DFT results

Formula; Space group; Case; Theory; Remark; Result; experiment
RbZn4As3; P4/mmm; Sr substituting for Rb, 1 in 4; SevenNet-0+D3(BJ) (machine-learned potential); -; energy of substitution -1.05 eV; -
NbSnS4; P2/m; -; optB88-vdW; without LO-TO splitting; highest phonon wavenumber at q = 0 (without LO–TO splitting) 322 cm^-1; -
B2 Nb1; -; thin film exposing the (112̄0) face, ≈9-Å-thick layer; GGA-PBE; -; theoretical VBM–CBM gap 0.00 eV; -
AgInTe2; I-42d; (110) surface, 9.1 Å film; GGA-PBEsol; -; conduction band minimum below the vacuum level 4.09 eV; -
(010)-oriented fergusonite YNbO₄ surface; C2/c; 10.9 Å slab; r2SCAN meta-GGA; -; ionization energy 7.40 eV; -
(010)-oriented ordered Sn₀.₅Ge₀.₅S surface; Cm; 3.9 Å slab; SevenNet-l3i5 (machine-learned potential); -; surface energy σ 0.14 J/m²; -
Mo1 Nb1 O6 V2; R3; titanium atom occupying a niobium lattice site, 1-in-4 replacement; r²SCAN+rVV10; doubtful; theoretical E_LUMO − E_HOMO 0.000 eV; -
β-AlPt; -; -; GGA-PBE; -; mean density of states in a window of roughly ±0.2 eV centred on E_F 0.330 states/eV per atom; -
(010)-oriented ordered Hf₀.₅Ti₀.₅Si₂ surface; Amm2; 7.2 Å slab; GGA-PBE; -; surface energy σ 1.92 J/m²; -
(110)-oriented fct FePt surface; -; 7.6 Å slab; GGA-PBEsol; -; surface energy σ 2.57 J/m²; -
Sn2CGe; R3m; neutral Sn vacancy (3-fold site), 28-atom cell; GGA-PBEsol; -; mean density of states in a window of roughly ±0.4 eV centred on E_F 0.285 states/eV per atom; -
(100)-oriented Ge2 Si2 Ta1 W1 surface; C2/m; 12.3 Å slab; MACE-MPA-0 (machine-learned potential); -; surface energy σ 1.53 J/m²; -
Y2GaSn2As; Amm2; -; MACE-MPA-0 (machine-learned potential); -; volume per atom 23.9 Å³ per atom; -
(010)-oriented In1 N5 Y4 surface; Immm; 4.8 Å slab; GGA-PBEsol; -; ionization energy 3.42 eV; -
β-quartz GeO₂; -; -; SevenNet-l3i5+D3(BJ) (machine-learned potential); -; heat of formation -1.57 eV/atom; GeO2 (phase not stated): formation enthalpy = -128.6 kcal/mol (298 K)
(001)-oriented Co1 Cu3 surface; Cmcm; 3.5 Å slab; GGA-PBE; -; total magnetic moment per atom 0.41 μB per atom; -